Crystal, Space group, System, Method, Remark, E_surf [J/m^2]
Au₅CuSn₆ (10-10), No. 162, 19.3 Å film, optPBE-vdW, doubtful: it includes the strain energy of another functional's geometry, 0.68
LiSrZnF₆ (11-20), No. 149, 5.1 Å film, LDA, doubtful: it includes the strain energy of another functional's geometry, 0.58
CsHSe (110), No. 11, 10.8 Å film, mBEEF, doubtful: it includes the strain energy of another functional's geometry, 0.10
Mg2ZnO3, Cmc21, "(100) surface, 9.8 Å film", HSEsol, doubtful: it includes the strain energy of another functional's geometry, 1.51
V₄CrMn₃ (110), No. 123, 10.1 Å film, r²SCAN, -, 3.44
BaCu₂Al (10-10), No. 194, 11.1 Å film, GGA-PBEsol, -, 1.15
Ti₂Ni₂AlBi (110), No. 122, 8.3 Å film, LDA, doubtful: it includes the strain energy of another functional's geometry, 1.94
Zr₄CoPd (101), No. 124, 8.3 Å film, HSE, doubtful: it includes the strain energy of another functional's geometry, 1.78
Sr₂AsCl (11-20), No. 166, 4.5 Å film, LDA, -, 0.78
Ti₂Cr₂CN₃ (11-20), No. 166, 5.9 Å film, LDA, doubtful: it includes the strain energy of another functional's geometry, 2.58
PdZn₅ (110), No. 38, 7.0 Å film, GGA-PBEsol, -, 0.88
V₁₁Ru (001), No. 71, 6.2 Å film, SOGGA, doubtful: it includes the strain energy of another functional's geometry, 3.12
Ta₂Pt (001), No. 139, 12.7 Å film, TM, doubtful: it includes the strain energy of another functional's geometry, 3.76
B11 TiAu (100), No. 129, 8.3 Å film, PET-OMat-S (machine-learned potential), -, 1.74
BeCd₄SSe₄ (11-20), No. 160, 4.1 Å film, r²SCAN, -, 0.26
In2ZrF6, C2/m, "(010) surface, 15.5 Å film", HSE, -, 0.11
YMn2Si2, I4/mmm, "(100) surface, 5.8 Å film", HSE, doubtful: it includes the strain energy of another functional's geometry, 1.68
Cu₅Al₂ (0001), No. 166, 14.3 Å film, EAM (force field), -, 1.39
Cd4ZnTe5, Cm, "(010) surface, 4.5 Å film", PET-MAD-S 1.6 (machine-learned potential), -, 0.24
HfGe2, P6222, "(0001) surface, 21.0 Å film", PET-OMAD-S (machine-learned potential), -, 1.63
Y₃Cu₂Zn₄ (001), No. 12, 7.6 Å film, HSE03, doubtful: it includes the strain energy of another functional's geometry, 1.10
Al₂SbBi (110), No. 122, 8.8 Å film, r²SCAN+rVV10, -, 0.66
Mn2GaGe, I4mm, "(100) surface, 8.1 Å film", MACE-MPA-0 (machine-learned potential), -, 1.51
LaPdSn₂ (001), No. 63, 9.3 Å film, PET-OMAD-S (machine-learned potential), -, 0.73